Calculated properties

At the DFT-LDA level, the (0001) surface plane of α-Ga₂O₃ (space group R3̄c) (film thickness 9.0 Å) shows a surface energy of 1.56 J/m². According to DFT-LDA, monoclinic Ge₅Si₂Sn₅ (space group Pm) has a density of states within about 0.4 eV of the Fermi level of 0.083 states/eV per atom.